DFT results

According to SCAN+rVV10, WCo2 in C2/m has a density of states within about 0.2 eV of the Fermi level of 0.983 states/eV per atom. According to PBEsol, AuCu4In3 in P3m1, trigonal has a density of states within about 0.2 eV of the Fermi level of 0.337 states/eV per atom. According to PBEsol, LaCo in P63/mmc (+1% biaxial strain in the (0001) plane, other dimensions held) has a density of states within about 0.2 eV of the Fermi level of 0.682 states/eV per atom, a mean Fermi velocity of 3.755 10⁵ m/s, a spin polarisation near the Fermi level of 6.90 %, a largest spin moment on one atom of 0.718 μB, a magnetocrystalline anisotropy (positive for an easy axis) of -0.266 meV/atom and a magnetocrystalline anisotropy per volume (positive for an easy axis) of -1.943 MJ/m³. At the HSEsol level, MgZnPb in P63/mmc, hexagonal shows a density of states within about 0.2 eV of the Fermi level of 0.408 states/eV per atom. According to PBEsol, PdAu2In2 in P-3m1, trigonal (keeping the CoAu2In2 lattice) has a density of states within about 0.2 eV of the Fermi level of 0.351 states/eV per atom. According to r²SCAN, CaRhSe3 in Cmcm, orthorhombic ((001) biaxial strain, ε_∥ = +2%, ε_⊥ = 0) has a density of states within about 0.2 eV of the Fermi level of 0.581 states/eV per atom, an energy relative to the unstrained cell of 7.668 meV/atom and a mean in-plane stress, positive in tension of 2.836 GPa. At the r2SCAN+rVV10 level, WTa6 in I4/mmm, tetragonal shows a density of states within about 0.2 eV of the Fermi level of 1.127 states/eV per atom. At the HSE06 level, CdAg3 in Cmcm, orthorhombic shows a density of states within about 0.2 eV of the Fermi level of 0.183 states/eV per atom. According to LDA, LaAlO in P4/nmm has a density of states within about 0.2 eV of the Fermi level of 0.561 states/eV per atom. According to r²SCAN, MnSiN2 in P63/mmc (on the lattice of MnCN2) has a density of states within about 0.2 eV of the Fermi level of 0.335 states/eV per atom and a largest spin moment on one atom of 3.371 μB. At the vdW-DF-C09 level, V6C3O in R3, rhombohedral shows a density of states within about 0.2 eV of the Fermi level of 0.523 states/eV per atom. At the r2SCAN+D3(BJ) level, 6R-TaSe2 in R3m, rhombohedral (at a pressure of 3 GPa) shows a density of states within about 0.2 eV of the Fermi level of 0.554 states/eV per atom. At the OFR2 level, Zr2WTi2C5 in R3m, rhombohedral (uniaxially strained by +1% along [0001]) shows a density of states within about 0.2 eV of the Fermi level of 0.236 states/eV per atom. According to MS1, Hf2TiN in Cmmm, orthorhombic (keeping the Hf2ZrN lattice) has a density of states within about 0.2 eV of the Fermi level of 0.552 states/eV per atom and a mean Fermi velocity of 3.244 10⁵ m/s. At the LDA level, Co4Ga3Ge in R3, rhombohedral shows a density of states within about 0.2 eV of the Fermi level of 0.950 states/eV per atom and a largest spin moment on one atom of 0.000 μB. According to PBEsol, Mg6Pd2AlGa in Pmm2 has a density of states within about 0.2 eV of the Fermi level of 0.363 states/eV per atom.